First-principles data

neodymium orthoantimonate (NdSbO₄) (P2₁/c) / DFT (r2SCAN) (remark: 4f moments left out) / net magnetization 0.00 Bohr magnetons per atom